Calculated properties

Crystal  Symmetry  Functional  Result
orthorhombic Ni2PdO4  Cmmm, orthorhombic  r2SCAN+U  C44 72.6 GPa; C55 70.0 GPa; C66 65.8 GPa
hexagonal NaZnAsO4  P6_3, hexagonal  r2SCAN  C11 97.4 GPa; C12 45.3 GPa; C13 18.1 GPa; C33 56.0 GPa; C44 20.8 GPa
orthorhombic Sc2Co2Zn  Immm, orthorhombic  r2SCAN  C11 175 GPa; C12 90.4 GPa; C13 78.2 GPa; C22 188 GPa; C23 64.5 GPa; C33 167 GPa
monoclinic Ba(O2)2  P2_1/c, monoclinic  r2SCAN  C46 1.9 GPa
NbPd5Pt6  Immm  r2SCAN  C44 97.3 GPa; C55 113 GPa; C66 92.3 GPa
Ca2ZnRhO6  C2/m  r2SCAN  C11 231 GPa; C12 93.2 GPa; C13 126 GPa; C22 231 GPa; C23 108 GPa; C33 247 GPa
Mo8O23  P2/c  r2SCAN+U  C46 -0.3 GPa
monoclinic SrZnF4  P2_1/c, monoclinic  r2SCAN  C46 -15.2 GPa
monoclinic Fe3Se4  C2/m, monoclinic  r2SCAN  C44 34.0 GPa; C55 20.2 GPa; C66 11.8 GPa; C15 7.5 GPa; C25 11.7 GPa; C35 25.0 GPa
Zr5AuZn4  P4/mmm  r2SCAN  C11 148 GPa; C12 98.9 GPa; C13 108 GPa; C33 148 GPa; C44 67.7 GPa; C66 62.1 GPa
monoclinic Cu2HgSnTeSe3  Cm, monoclinic  r2SCAN+rVV10  C11 94.9 GPa; C12 34.1 GPa; C13 51.8 GPa; C22 92.1 GPa; C23 52.2 GPa; C33 76.4 GPa
Na2O2·8H2O  C2/c  r2SCAN+rVV10  C46 3.0 GPa
monoclinic Ba6Bi2SbP  P2_1/c, monoclinic  r2SCAN+rVV10  C46 -0.7 GPa
orthorhombic NbWMo  Fmm2, orthorhombic  r2SCAN  C44 141 GPa; C55 96.8 GPa; C66 81.1 GPa
rhombohedral Sc3Ru4Sn  R-3m, rhombohedral  r2SCAN  C11 258 GPa; C12 121 GPa; C13 119 GPa; C33 259 GPa; C44 79.6 GPa; C14 8.0 GPa
monoclinic La2Ir2Al3  C2/m, monoclinic  r2SCAN  C44 78.0 GPa; C55 49.8 GPa; C66 22.7 GPa; C15 -2.0 GPa; C25 -1.6 GPa; C35 23.0 GPa